Calculated properties

| compound | space group | system | theory | remark | result |
|---|---|---|---|---|---|
| Zr-Fe-Ni compound Zr2Fe3Ni | No. 194 | - | r²SCAN | the magnetic order is undecided | magnetization M 0.00 μ_B/atom |
| Na-Ru-Rh-Ga compound Na2RuRhGa4 | No. 123 | face: (0 0 1) | a learned potential, on slabs that it relaxed and DFT didn't | - | weighted surface energy ⟨γ⟩ from the Wulff construction (slabs optimised with an ML potential, not with DFT) 0.84 J m⁻²; surface area share of the dominant form in the equilibrium morphology (slabs relaxed by ML potential, not DFT) 32 %; flatness of the Wulff polyhedron based on surface slabs relaxed only with a machine-learned force field 1.53; elongation of the equilibrium crystal shape from slabs relaxed with a machine-learned potential rather than DFT 1; ECS sphericity from MLFF-relaxed slabs without DFT relaxation 0.92; proportion of the equilibrium habit covered by {001} faces, based on MLP-relaxed slabs without DFT re-relaxation 32 % |
| LuLaSi2Se6 | No. 146 | - | r²SCAN | - | bulk modulus B 19 GPa |
| Sc4FeNiLi4O10 | No. 15 | - | r2SCAN+U | - | bulk modulus B 140 GPa |
| NaSrAlH2F4 | P321 | - | r2SCAN+rVV10 | - | mass density 3.33 g/cm^3; energy relative to competing phases 52 meV per atom; energy of cohesion 4.35 eV per atom |
| Hg14CdTe15 (mercury cadmium telluride) | No. 6 | - | r2SCAN+rVV10 | - | average volume per atom 38.7 Å³ per atom |
| HfGeO4 | I41/a | neutral O vacancy, O-rich | r²SCAN | - | defect formation energy 4.49 eV |
| MgBF5(010) | No. 15 | - | r2SCAN+rVV10 | - | surface energy 0.49 J m⁻² |
| Zn2MgRb2Si2H10(10-1) | No. 2 | - | r²SCAN | - | E_vac − E_VBM 4.16 eV |
| calcium metagermanate | No. 15 | - | HSE06 | - | calculated smallest direct band-gap energy Eg,dir 5.07 eV; calculated SOC-corrected band gap 4.95 eV |
| CaNi3ZnC | P6/mmm | - | r²SCAN | - | mass density 6.46 g/cm^3; energy relative to competing phases -38 meV per atom; energy of cohesion 4.45 eV per atom; DOS at EF 0.27 per eV per atom |
| AlMg2Cs2SbTe3 | No. 8 | - | HSE06+D3 | - | formation enthalpy -0.91 eV per atom |